[DFT-PBEsol] monoclinic TaWCN (Cm): mean atomic volume = 10.5 Å3/atom
[PBE0@PBE] CuPt-ordered GaP0.5As0.5, uniaxially strained by +1% along [11-20]: calculated direct band gap = 2.043 eV; vs expt.: GaP0.5As0.5 (alloy, F-43m): smallest direct gap = 2.04 eV (polycrystal, 1e+17 carriers per cm³, 300 K, electroreflectance)
[DFT-PBEsol] NaNbSe2 (P63/mmc), -2.4% biaxial strain in the (0001) plane: calculated direct band gap = 1.200 eV
[DFT-PBE] orthorhombic Fe3Ni4Hg (Pmmm), under biaxial strain of +0.8% in the (001) plane: lattice constant a = 3.677 Å, unit cell dimension b = 3.754 Å, c lattice constant = 7.269 Å, density ρ = 9.979 g cm⁻³, mean nearest-neighbour (NN) spacing = 2.512 Å, min. Fe–1NN distance = 2.458 Å
[DFT-PBE] rhombohedral Li2SbNbS6 (R-3) (remark: doubtful: the gap is so narrow that the bands may be crossed or inverted): calculated band gap = 0.05 eV
[PET-OMat-S (machine-learned potential)] Ru3CN2 (Amm2): minimum optical phonon frequency ω_min at the Γ point (imaginary modes negative) = -151.7 cm⁻¹
[DFT-PBEsol] hexagonal Y4As2S3 (P-6m2): calculated band gap = 0.00 eV
[revPBE+D3(BJ)] orthorhombic TlSbI4 (Cmmm): mean atomic volume = 45.5 Å3/atom
[DFT-PBE] rhombohedral Cs4TiGeCl12 (R-3m), at p = 2 GPa (remark: doubtful): directional harmonic mean hole mass ⟨1/m_h*⟩⁻¹ = 1.777 m₀
[DFT-PBEsol] rhombohedral ordered Sn0.375Si0.625 (R3m), lattice fixed to that of Ge3Si5: mean nearest-neighbour (NN) spacing = 2.307 Å, mean distance between the tin site and the 4 closest atoms = 2.459 Å
[DFT (LDA)] Bi3AsSeSTe4, two-dimensional crystal, lattice fixed to that of Bi3SbSeSTe4 (remark: doubtful): IP = 5.45 eV
[DFT-PBE] rhombohedral Zr2PtNiSn2 (R3m), uniaxially strained by +3% along [1-100]: c lattice constant = 21.63 Å, density ρ = 8.874 g cm⁻³, mean nearest-neighbour (NN) spacing = 2.678 Å, min. Ni–1NN distance = 2.638 Å, distance from nickel to the furthest atom in its first coordination sphere = 2.784 Å, avg. transverse strain ε_T = -0.798 %
[rigid-ion Morse (force field)] MgZn2O3 (P3m1): mean atomic volume = 11.8 Å3/atom
[DFT-PBE] MnP-type NiSi (Pnma), at 1.5 GPa: calculated band gap = 0.00 eV; vs expt.: NiSi (Pnma) at ambient pressure: band gap = 0 eV (metallic, no gap)
[EAM (force field)] monoclinic FePtPdNi (P2/m): bulk modulus B = 195 GPa
[SevenNet-l3i5 (machine-learned potential)] trigonal LiAu2 (P-3m1), under biaxial strain of +2.4% in the (0001) plane: mean atomic volume = 17.3 Å3/atom